formula  space group  system  theory  remark  avg. 1NN radial relaxation around the defect (+ outward, − inward) [Å]  displacement d_max of the most displaced host atom [Å]
U1 V2  Fd-3m  neutral point defect v_U, 24-site supercell  DFT-r2SCAN  -  -0.007  0.045
TiFeCuAl  F-43m  neutral Cu-on-Ti antisite, 32-atom cell  DFT-r2SCAN  -  -0.054  0.058
Au3 Ca2 In2 Pd1  P3m1  neutral point defect V_Au (next to 1 Au, 4 Ca, 3 In and 3 Pd), 32-site supercell  DFT-r2SCAN  -  -0.017  0.188
ordered Hf1.5Zr0.5Mn  P4/mmm  neutral point defect Mn_Hf (14-fold site), 24-site supercell  DFT-PBEsol  doubtful  -0.050  0.082